DFT results

Os3Ti on amorphous ZrO2 was studied in r2SCAN (remark: a learned potential made the glass; this method failed a lab check: effective work function on HfO₂), where its effective work function equals 4.25 eV. Within r2SCAN, an Au3Ba/amorphous hafnium oxide gate stack (remark: a learned potential made the glass; this method failed a lab check: effective work function on HfO₂) is found to have an effective work function of 3.52 eV. LuTa on amorphous HfO2 was studied in r2SCAN (remark: a learned potential made the glass; this method failed a lab check: effective work function on HfO₂), where its effective work function equals 3.35 eV. a Mo3Y/amorphous zirconia gate stack was studied in r2SCAN (remark: a learned potential made the glass; this method failed a lab check: effective work function on HfO₂), where its effective work function equals 3.57 eV. a MgPd/amorphous zirconia gate stack was studied in r2SCAN (remark: a learned potential made the glass; this method failed a lab check: effective work function on HfO₂), where its effective work function equals 3.60 eV. Within r2SCAN, Ir3Sr on amorphous HfO2 (remark: a learned potential made the glass; this method failed a lab check: effective work function on HfO₂) is found to have an effective work function of 3.59 eV. a CrSc/amorphous hafnium oxide gate stack was studied in r2SCAN (remark: a learned potential made the glass; this method failed a lab check: effective work function on HfO₂), where its effective work function equals 3.30 eV. Within r2SCAN, a Pt3Sb/amorphous alumina gate stack (remark: a learned potential made the glass; this method failed a lab check: effective work function on HfO₂) is found to have an effective work function of 4.97 eV.